DFT results

## SnSi3C4 in Pmm2
GFN1-xTB (tight binding) results
theoretical smallest direct gap: 1.901 eV

## In2GaAlN4 in P3m1
PBE0@PBE results
theoretical smallest direct gap: 1.939 eV

## In2GaAlS6 in P-6m2, at 4 GPa
PBE0@PBE results
theoretical smallest direct gap: 2.333 eV

## HfRuTi2O8 in P422
hybrid DFT (HSE06) results
remark: doubtful: the step to a band edge, which was taken from another method's bands, may not hold here
theoretical smallest direct gap: 2.164 eV